[SevenNet-l3i5 (machine-learned potential)] VWRuC in P-6m2: bulk modulus = 277 GPa
[PET-OMat-S (machine-learned potential)] Ge2O8SiSn in C2/m, No. 12: bulk modulus = 200 GPa